DFT results

| Formula | Symmetry | Case | Functional | Remark | Surface energy γ [J/m^2] |
|---|---|---|---|---|---|
| tetragonal TaTiC2 | P4/mmm, no. 123 | (110) facet, slab thickness = 6.6 Å | PBEsol | - | 1.79 |
| monoclinic Si2GeN4 | P21/m, no. 11 | (010) facet, slab thickness = 5.9 Å | PBE+D3(BJ) | doubtful: it includes the strain energy of another functional's geometry | 2.64 |
| hexagonal Fe3Sn | P63/mmc, no. 194 | (0001) facet, slab thickness = 6.4 Å | MACE-MPA-0 (machine-learned potential) | - | 1.38 |
| In3PAs2 | Imm2 | (100) surface, 8.5 Å film | PBEsol | - | 0.58 |
| SnS2 | Fd-3m | (001) surface, 10.3 Å film | MACE-MPA-0+D3(BJ) (machine-learned potential) | - | 0.58 |
| hexagonal InBi | P63/mmc, no. 194 | (10-10) facet, slab thickness = 10.8 Å | LDA | doubtful: it includes the strain energy of another functional's geometry | 0.46 |
| Nb3Mo4 | C2/m | (001) surface, 14.2 Å film | PBE+rVV10L | doubtful: it includes the strain energy of another functional's geometry | 3.25 |
| η-Hf3N2 | R-3m, no. 166 | (11-20) facet, slab thickness = 9.6 Å | rev-vdW-DF2 | doubtful: it includes the strain energy of another functional's geometry | 2.81 |
| orthorhombic In3P2Sb | Imm2, no. 44 | (010) facet, slab thickness = 12.9 Å | rSCAN | doubtful: it includes the strain energy of another functional's geometry | 0.69 |
| VSi2 | Fddd | (001) surface, 8.3 Å film | PBEsol | doubtful: it includes the strain energy of another functional's geometry | 2.26 |
| rock-salt ZrN | Fm-3m | (001) surface, 9.2 Å film | MACE-MPA-0 (machine-learned potential) | - | 1.38 |
| tetragonal SrCu2Sb2 | P4/nmm, no. 129 | (110) facet, slab thickness = 6.8 Å | SevenNet-0 (machine-learned potential) | - | 0.46 |